Computed values

vdW-DF-cx run on GeC [Imm2] (remark: doubtful: it includes the strain energy of another functional's geometry) finished: formation energy per atom = 0.81 eV/atom
PBEsol run on tetragonal BaSnZr2O6 [P4/mmm] finished: formation energy per atom = -2.89 eV/atom
LDA run on trigonal ScIn3O6 [P-3m1] (remark: doubtful: it includes the strain energy of another functional's geometry) finished: formation energy per atom = -2.20 eV/atom
LAK run on FeNiSi4 [P4/mmm] finished: formation energy per atom = -0.05 eV/atom
PBE run on rhombohedral zinc metastannate [R32] finished: formation energy per atom = -1.53 eV/atom
PBEsol run on orthorhombic Nb2Se5 [Pmm2] finished: formation energy per atom = -0.38 eV/atom
LAK run on Pb2SnTiO6 [Amm2] (remark: doubtful: it includes the strain energy of another functional's geometry) finished: formation energy per atom = -2.17 eV/atom
PBEsol run on hexagonal SbS [P63/mmc] finished: formation energy per atom = -0.02 eV/atom
SevenNet-0 (machine-learned potential) run on rhombohedral Ti3Nb2N5 [R-3m] finished: formation energy per atom = -1.45 eV/atom
SCAN run on rhombohedral HfNiSi4 [R-3m] (remark: doubtful: it includes the strain energy of another functional's geometry) finished: formation energy per atom = -0.33 eV/atom
PBEsol run on hexagonal CoCuGa6 [P-6m2] finished: formation energy per atom = -0.04 eV/atom
r2SCAN+D4 run on wurtzite zinc(II) sulfide, starting from the wurtzite structure finished: formation energy per atom = -1.04 eV/atom; vs observed: ZnS (zincblende, F-43m): formation enthalpy -206 kJ/mol (298.15 K)
SevenNet-0 (machine-learned potential) run on orthorhombic cesium monosilicide [Cmcm] finished: formation energy per atom = 0.02 eV/atom
r2SCAN+rVV10 run on orthorhombic In3PAs2 [Imm2] finished: formation energy per atom = -0.36 eV/atom
PBE run on rhombohedral InAl3O6 [R-3], R-3-ordered, unlike-pair fraction 50% finished: formation energy per atom = -2.58 eV/atom
PET-OMat-S (machine-learned potential) run on TiTlAlAs2 [P-4m2] finished: formation energy per atom = -0.24 eV/atom
LAK run on titania-II (remark: doubtful: it includes the strain energy of another functional's geometry) finished: formation energy per atom = -3.42 eV/atom; vs observed: TiO2 (rutile, P42/mnm): formation enthalpy -944 kJ/mol (298 K)
PBEsol run on tetragonal Mn3Co3Ni2 [P4mm] (remark: doubtful) finished: formation energy per atom = 0.02 eV/atom
LDA run on cubic titanium orthosilicate [F-43m] finished: formation energy per atom = -3.07 eV/atom
MACE-MPA-0 (machine-learned potential) run on monoclinic YLuTa2O8 [P2] finished: formation energy per atom = -3.45 eV/atom
LDA run on orthorhombic Ca2OCl2 [Cmmm] finished: formation energy per atom = -2.75 eV/atom
PBEsol run on ScTaGe2Te2 [P4mm] finished: formation energy per atom = -0.58 eV/atom
PET-OMat-S (machine-learned potential) run on orthorhombic TiPtAl2 [Pmc21] finished: formation energy per atom = -0.61 eV/atom
PBE run on orthorhombic Mg2ZnO3 [Immm] finished: formation energy per atom = -2.22 eV/atom